When MoTe4V (No. 187) is calculated with rVV10, the V/N is 26.7 A^3/atom. When N3Nb5V (No. 8) is calculated with PET-OMat-S (machine-learned potential), the B0 is 237 GPa. We ran DFT-HSE06 on Cu3GeLa4 (No. 25) (+2.4% biaxial strain in the (001) plane) and found that its calculated band-gap energy is 0.00 eV. We ran rigid-ion Morse (force field) on Ba2O6SnTi (No. 38) (remark: doubtful) and found that its V/N is 13.4 A^3/atom.